First-principles data

With r2SCAN-D4//PBE0-D3(BJ), we obtain for the gas-phase reaction AlMeCl2(PH3) → AlMeCl2 + PH3 (remark: this method missed its lab check) a bond dissociation enthalpy at 298 K of 63.9 kJ mol⁻¹.